Calculated properties

| Crystal | Symmetry | expt. | Theory | Bulk elastic modulus [GPa] |
|---|---|---|---|---|
| SnGaCaH | #156 | - | GGA-PBEsol | 47 |
| AuCu3-type Pd3La | - | - | PET-OMAD-S (machine-learned potential) | 235 |
| Mo2Ta | #69 | - | PET-OMAD-S (machine-learned potential) | 233 |
| MgBa3S4 | #221 | - | GGA-PBE | 45 |
| WZrC2 | #187 | - | r²SCAN | 302 |
| RuTiWTa | #216 | - | MACE-MPA-0 (machine-learned potential) | 271 |
| YScIn2N4 | R3m | - | PET-OMat-S+D3(BJ) (machine-learned potential) | 172 |
| TaNbMo2 | Fm-3m | - | MACE-MPA-0 (machine-learned potential) | 263 |
| ZnBeS2 | #156 | - | SevenNet-0 (machine-learned potential) | 76 |
| MoRu | #187 | - | GGA-PBEsol | 304 |
| altaite (PbTe) | - | bulk modulus 41 GPa (cubic, 293 K, polycrystal average from single-crystal data) | GGA-PBEsol | 45 |
| HgAl2S4 | I-4 | - | PET-MAD-S 1.6 (machine-learned potential) | 43 |